DFT results

| Compound | Symmetry | System | Method | Work function Φ [eV] |
|---|---|---|---|---|
| NbWB | Cmcm | (001) surface, 6.3 Å film | r²SCAN | 3.8 |